First-principles data

1. atomic O adsorbed on Ir(111) precovered with 1.2 (MeCp) per nm², simulation cell of 1.61 nm² in the surface plane: rev-vdW-DF2 shortest bond from adsorbate O to surface Ir 2.05 Å